PBE+U gives monoclinic Ba₄Pb₃CrO₁₂ in No. 10 a lattice constant a of 6.051 Å, a lattice constant b of 5.998 Å, a lattice constant c of 8.490 Å and a β of the conventional cell of 90.00 °.

In the lab, unstrained NaSbTe2 (cubic, Fm-3m) shows a density of 5.24 g/cm³ (calculated from lattice parameters; quenched, metastable). PBEsol gives rhombohedral NaSbTe₂ in No. 166 (+1.2% uniaxial strain parallel to [0001]) a lattice constant a of 4.344 Å, a lattice constant c of 22.80 Å, a density of 5.346 g/cm³, a mean distance to the nearest neighbour of 3.104 Å, a shortest distance from Sb to its first shell of neighbours of 3.059 Å and a longest distance from Sb to its first shell of neighbours of 3.059 Å.

Measurements on unstrained CdS (wurtzite, P63mc) find a = 4.14, c = 6.72 Å (298 K) and a density of 4.8261 g/cm³ (298 K, X-ray density). PBEsol predicts that wurtzite CdS in No. 186 (under biaxial strain of +1% in the (0001) plane) has a lattice constant a of 4.171 Å, a lattice constant c of 6.657 Å, a density of 4.784 g/cm³, a mean distance to the nearest neighbour of 2.535 Å, a shortest distance from Cd to its first shell of neighbours of 2.535 Å and a longest distance from Cd to its first shell of neighbours of 2.536 Å.

As measured, unstrained Ti2N (P42/mnm) has a density of 4.913 g/cm³ (X-ray density). As measured, unstrained Ti2N (α, tetragonal, I41/amd) has a = 4.14, c = 8.805 Å. PBEsol predicts that delta′-Ti₂N in No. 141 (under biaxial strain of -0.75% in the (001) plane) has a lattice constant a of 4.077 Å, a lattice constant c of 8.813 Å, a density of 4.976 g/cm³, a mean distance to the nearest neighbour of 2.037 Å, a shortest distance from Ti to its first shell of neighbours of 2.037 Å and a longest distance from Ti to its first shell of neighbours of 2.045 Å.

r²SCAN predicts that GaAl2B3N6 in P3m1 has a lattice constant a of 2.861 Å, a lattice constant c of 14.10 Å, a density of 3.990 g/cm³, a mean distance to the nearest neighbour of 1.658 Å, a shortest distance from Al to its first shell of neighbours of 1.799 Å and a longest distance from Al to its first shell of neighbours of 1.879 Å.

Measurements on unstrained YCo5 (CaCu5 type, P6/mmm) find a = 4.935, c = 3.964 Å. Measurements on unstrained YCo5 (P6/mmm) find a density of 7.6 g/cm³ (X-ray density). PBEsol predicts that hexagonal YCo₅ in No. 191 (-2.25% uniaxial strain parallel to [0001]) has a lattice constant a of 4.869 Å, a lattice constant c of 3.807 Å, a density of 8.151 g/cm³, a mean distance to the nearest neighbour of 2.440 Å, a shortest distance from Y to its first shell of neighbours of 2.811 Å and a longest distance from Y to its first shell of neighbours of 3.090 Å.

PBEsol gives rhombohedral ordered Sc₀.₅Ga₀.₅N in No. 166 a lattice constant a of 3.105 Å, a lattice constant c of 14.75 Å, a density of 5.771 g/cm³ and a mean distance to the nearest neighbour of 2.161 Å.

PBE predicts that BaSrTa2O6 in Amm2 (at 8 GPa) has a lattice constant a of 7.704 Å, a lattice constant b of 3.136 Å, a lattice constant c of 10.76 Å, a density of 8.723 g/cm³, a mean distance to the nearest neighbour of 2.155 Å and a shortest distance from O to its first shell of neighbours of 1.999 Å.

PBE predicts that rhombohedral MnFeC₂O₆ in No. 148 has a lattice constant a of 4.772 Å, a lattice constant c of 15.62 Å, a density of 3.734 g/cm³ and a mean distance to the nearest neighbour of 1.474 Å.

PBE gives MnZnSb2O7 in C2 (-1.6% uniaxial strain along [010]) a lattice constant a of 6.406 Å, a lattice constant b of 9.512 Å, a lattice constant c of 5.403 Å, a density of 4.824 g/cm³, a mean distance to the nearest neighbour of 1.958 Å and a shortest distance from Sb to its first shell of neighbours of 1.915 Å.

PBEsol predicts that Li2NiCuO4 in I-4m2 has a lattice constant a of 3.989 Å, a lattice constant c of 8.263 Å, a density of 5.054 g/cm³, a mean distance to the nearest neighbour of 1.916 Å and a shortest distance from Ni to another atom of 1.862 Å.

PBEsol predicts that Sc3InN4 in Cmmm (-2.4% biaxial strain in the (001) plane) has a lattice constant a of 6.194 Å, a lattice constant b of 8.849 Å, a lattice constant c of 3.241 Å, a density of 5.715 g/cm³, a mean distance to the nearest neighbour of 2.195 Å and a shortest distance from N to its first shell of neighbours of 2.153 Å.